First-principles data

We ran transition-state theory on optB88-vdW//r2SCAN+rVV10 on the reaction Ru(EtCp)2 → C14H17Ru* + H* (by C-H scission; Ru(EtCp)2 = bis(ethylcyclopentadienyl)ruthenium) at a full inhibitor layer of (3-aminopropyl)triethoxysilane (bound by APTES → SiC9H22NO3* + ½ H2; 1.3 per nm²), less one molecule per cell, on clean Ru(0001) (1.57 nm² cell, gas at 10 Pa) (remark: not checked against measurements; a higher saddle may lie on the way; with estimated vibrations) and found that its Arrhenius parameter Ea for the rate constant from the adsorbed state at 250 °C is 0.32 eV, its log10 of the rate constant from the adsorbed state in s⁻¹ at 250 °C is 10.0, its log10 of the rate constant of the reverse reaction in s⁻¹ at 250 °C is 7.9 and its decadic logarithm of the reaction probability per incident molecule at 250 °C is 0.0. When the reaction Mo(CO)6 → Mo(CO)5* + CO* at a full inhibitor layer of 1-hexyne (bound by BuCCH → C6H9* + ½ H2; 5.6 per nm²) on bare TiN(100) (1.78 nm² cell, gas at 10 Pa) is calculated with transition-state theory on r2SCAN+rVV10 (remark: not checked against measurements; from a constrained structure, not a true saddle; its electronic state is in doubt; the inhibitors move aside, over an unknown barrier; with estimated vibrations), the Arrhenius parameter Ea for the rate constant from the adsorbed state at 250 °C is 3.88 eV, the log₁₀ of the Arrhenius prefactor for the surface reaction starting from the adsorbed state, in s⁻¹, at 250 °C is 10.6 and the log10 of the rate constant from the adsorbed state in s⁻¹ at 250 °C is -26.7. We ran rev-vdW-DF2//r2SCAN+rVV10 on the reaction Ru(C6H6)(chd·H)* + H2 → Ru(chd·H)(H2)* + C6H6 (with the co-reactant's H-H bond parted) on amorphous WO3 with 4.1 OH per nm² (a model of tungsten's native oxide), carrying the product of O-H* + Ru(C6H6)(chd) → O-Ru(C6H6)(chd·H)* (1.46 nm² cell) (remark: not checked against measurements; one patch of a glass that a learned potential made) and found that its reaction energy to the fully separated products, referenced to the separated reactants is 0.15 eV. We ran HSE06-D3(BJ)//r2SCAN+rVV10 on the reaction O-H* + Co(iPr-amd)2 → O-Co(iPr-amd)* + HiPr-amd (Co(iPr-amd)2 = bis(N,N'-diisopropylacetamidinato)cobalt) on methylated a-SiO2 representing SiOCH, with surface densities of 2.8 nm⁻² for Si-CH3 and 1.4 nm⁻² for OH (1.45 nm² cell) (remark: not checked against measurements; one patch of a glass that a learned potential made; the slab may have a lower form) and found that its reaction energy from the separated reactants to the adsorbed products is -1.77 eV, its reaction energy to the fully separated products, referenced to the separated reactants is -0.50 eV and its gaseous product desorption energy is 1.27 eV. We ran optB88-vdW//r2SCAN+rVV10 on the reaction Ru(dmbd)(CO)2* + H2 → Ru(dmbd)(CO)(H2)* + CO on wurtzite CoO(0001) with 5.7 bridging OH per nm² (a model of cobalt's native oxide), carrying the product of Ru(dmbd)(CO)3 → Ru(dmbd)(CO)2* + CO (1.40 nm² cell) (remark: not checked against measurements; a higher saddle may lie on the way; a lower path may exist; other bonds change too; the ligand could probably leave far faster unaided; this method nearly closes the oxide's gap) and found that its surface reaction barrier starting from the adsorbed state is 1.18 eV and its transition-state energy referenced to the reactants at infinite separation is 1.07 eV. When tetrakis(ethylmethylamido)hafnium adsorbed on Si(110) at 1 ML H coverage (one H on every top-layer Si) (1.25 nm² cell) is calculated with optB88-vdW//r2SCAN+rVV10 (remark: not checked against measurements; crowded by its periodic images), the non-dissociative adsorption energy (negative if bound) is -1.04 eV. When dimethylbis(methylcyclopentadienyl)hafnium adsorbed on clean Cu(111) (1.48 nm² cell) is calculated with r2SCAN+rVV10, the nearest-neighbour distance from the molecule's H to surface Cu is 2.05 Å and the total Bader charge of the adsorbed molecule is 0.04 e. When the reaction Hf(NMe2)4 → Hf(NMe2)3* + NMe2* (Hf(NMe2)4 = tetrakis(dimethylamido)hafnium) at a full inhibitor layer of (dimethylamino)dimethyl(3,3,3-trifluoropropyl)silane (bound by SiMe2(C2H4CF3)(NMe2) → SiC6H13NF3* + CH3*; 1.3 per nm²) on clean W(110) (1.48 nm² cell) is calculated with optB88-vdW//r2SCAN+rVV10 (remark: not checked against measurements; the inhibitors move aside, over an unknown barrier), the reaction energy from the separated reactants to the adsorbed products is -0.61 eV. We ran HSE06-D3(BJ)//r2SCAN+rVV10 on the reaction Si-H* + HfCp(NMe2)3 → Si-Hf(C5H5)(NMe2)2* + HNMe2 (HfCp(NMe2)3 = (cyclopentadienyl)tris(dimethylamido)hafnium) on β-Si3N4(0001) surface terminated with 6.0 Si-H and 6.0 NH groups per nm² (1.50 nm² cell) (remark: not checked against measurements) and found that its reaction energy to the fully separated products, referenced to the separated reactants is 0.47 eV. When the reaction Ru(EtCp)2 → C14H17Ru* + H* (by C-H scission, and then H2O leaves to the gas; Ru(EtCp)2 = bis(ethylcyclopentadienyl)ruthenium) at a full inhibitor layer of 3-hexyne (bound by hexyne + H* → C6H11*; 2.7 per nm²), less one molecule per cell, on amorphous MoO3 with 4.1 OH/nm² (model of the native oxide on Mo) (1.46 nm² cell, gas at 10 Pa) is calculated with transition-state theory on HSE06-D3(BJ)//r2SCAN+rVV10 (remark: not checked against measurements; from a constrained structure, not a true saddle; one patch of a glass that a learned potential made; with estimated vibrations), the Arrhenius parameter Ea for the rate constant from the adsorbed state at 250 °C is 1.28 eV, the log10 of the rate constant from the adsorbed state in s⁻¹ at 250 °C is 1.3, the log10 of the rate constant of the reverse reaction in s⁻¹ at 250 °C is 1.3 and the decadic logarithm of the reaction probability per incident molecule at 250 °C is -10.0. When the reaction Ru(dmbd)(CO)3 → Ru(dmbd)(CO)2* + CO (Ru(dmbd)(CO)3 = tricarbonyl(2,3-dimethylbutadiene)ruthenium) on dimerized (100) face of Si0.5Ge0.5 (2×1 reconstruction, every dimer atom singly H-terminated) (1.22 nm² cell, gas at 10 Pa) is calculated with transition-state theory on ωB97M-V//r2SCAN+rVV10 (remark: r2SCAN+rVV10 missed its lab check on sticking probabilities; one random arrangement of the alloy; with estimated vibrations), the log₁₀ of the net reaction rate per surface site (s⁻¹) at 150 °C, side reactions ignored is -12.7, the log₁₀ of the net reaction rate per surface site (s⁻¹) at 250 °C, side reactions ignored is -10.3, the log₁₀ of the net reaction rate per surface site (s⁻¹) at 350 °C, side reactions ignored is -8.7 and the log₁₀ of the net reaction rate per surface site (s⁻¹) at 450 °C, side reactions ignored is -7.5. We ran transition-state theory on r2SCAN+rVV10 on the reaction Mo(NtBu)2(NMe2)* + H2 → MoH(NtBu)(NHtBu)(NMe2)* on amorphous Ta2O5 with 4.7 OH per nm², carrying the product of O-H* + Mo(NtBu)2(NMe2)2 → O-Mo(NtBu)2(NMe2)* + HNMe2 (1.27 nm² cell, gas at 10 Pa) (remark: not checked against measurements; one patch of a glass that a learned potential made; the product can fall back, so it assumes a further step that takes 1 s; the reference surface relaxed to a lower form; the slab has a lower form; with estimated vibrations) and found that its log₁₀ of the net reaction rate per surface site (s⁻¹) at 150 °C, side reactions ignored is -14.5, its log₁₀ of the net reaction rate per surface site (s⁻¹) at 250 °C, side reactions ignored is -11.5, its log₁₀ of the net reaction rate per surface site (s⁻¹) at 350 °C, side reactions ignored is -11.3 and its log₁₀ of the net reaction rate per surface site (s⁻¹) at 450 °C, side reactions ignored is -11.4.